DFT results

Mg$_3$Zn$_3$Y$_4$Mn$_2$ in I4/mmm, #139 by HISS => near-Fermi-level density of states (DOS, window half-width ≈ 0.4 eV) 0.408 states/eV per atom, spin polarization near E$_F$ -23.77 %, maximum atom-resolved spin moment 4.665 μ_B